Computed values

[PBE+U] CsO2V (Pnma, orthorhombic): maximum on-site magnetic moment = 1.37 Bohr magnetons, spontaneous magnetization = 0.00 T, energy by which FM order is favored over the best competing order = -22 meV per magnetic atom
[r²SCAN] Co2VO5 (P-1): maximum on-site magnetic moment = 2.43 Bohr magnetons, spontaneous magnetization = 0.00 T, energy by which FM order is favored over the best competing order = -13 meV per magnetic atom